Calculated properties

formula; space group; system; method; remark; result
Ti4Ni2P3; Amm2, No. 38; neutral Ti monovacancy (V_Ti) (site 2 of 3), 36-atom host supercell; HSEsol; -; density of states within about 0.4 eV of the Fermi level 0.407 states/eV per atom
RhBiS2; R-3m, No. 166; neutral Rh on the Bi site (Rh_Bi), 28-atom host supercell; GGA-PBEsol; -; density of states within about 0.4 eV of the Fermi level 0.289 states/eV per atom
Si11C3; Cm; neutral Si vacancy (site 6 of 11), 42-atom cell; HSE; doubtful: a label or description may not fit the structure that was computed; density of states within about 0.4 eV of the Fermi level 0.095 states/eV per atom
MnFe6CoB4; Cmm2; neutral Fe vacancy (next to 4 B, 10 Fe and 1 Mn), 36-atom cell; HSE12; -; "density of states within about 0.4 eV of the Fermi level 0.227 states/eV per atom; spin polarisation near the Fermi level -3.07 %; net spin moment of the cell 59.27 μB; largest spin moment on one atom 3.550 μB"
TiRh2Si; I4/mmm, No. 139; neutral Ti monovacancy (V_Ti), 32-atom host supercell; HSE; -; density of states within about 0.4 eV of the Fermi level 0.255 states/eV per atom
InGa3N2Sb2; R3m, No. 160; neutral Sb on the In site (Sb_In), 32-atom host supercell; optPBE-vdW; -; density of states within about 0.4 eV of the Fermi level 0.218 states/eV per atom
TiMoSn; I4/mmm, No. 139; -; sX-LDA; -; density of states within about 0.4 eV of the Fermi level 0.658 states/eV per atom
Co2Ni3Si10; I4/mmm, No. 139; -; HSE; -; density of states within about 0.4 eV of the Fermi level 0.128 states/eV per atom
Cr2GaC MAX phase; P63/mmc; -; HISS; -; density of states within about 0.4 eV of the Fermi level 0.295 states/eV per atom
Zr3NbC2N2; R-3m; Mo substituting for Nb, 1 in 4; r2SCAN+SOC; -; density of states within about 0.4 eV of the Fermi level 0.302 states/eV per atom
Hf2ZrSnSe8; P2/m, No. 10; -; HSE06+D3(BJ); -; density of states within about 0.4 eV of the Fermi level 0.110 states/eV per atom
TaTiRu6; Pmm2, No. 25; -; BEEF-vdW; -; density of states within about 0.4 eV of the Fermi level 1.078 states/eV per atom
hexagonal VB2; -; -; GAM; -; density of states within about 0.4 eV of the Fermi level 0.345 states/eV per atom
Ni6ZnGa8; R-3, No. 148; neutral Ga interstitial (Ga_i), 30-atom host supercell; DFT-LDA; -; density of states within about 0.4 eV of the Fermi level 0.286 states/eV per atom
La2Rh3Al; R-3m, No. 166; -; LDA (VWN); -; density of states within about 0.4 eV of the Fermi level 0.442 states/eV per atom
Ta3NbV6Si6; Amm2, No. 38; Pb-for-vanadium substitution (Pb_V) (14-fold site), doped with 8.33% lead; r²SCAN; -; density of states within about 0.4 eV of the Fermi level 0.663 states/eV per atom